Simulation summary

At the DFT-HSE06 level, the ordered Ge0.4Si0.6 (110) surface (No. 15) (9.3 Å slab, dangling bonds saturated with H) shows a centre-to-centre vertical distance between the film's highest and lowest atoms other than hydrogen of 8.693 Å and a shortest distance between non-H atoms of 2.337 Å.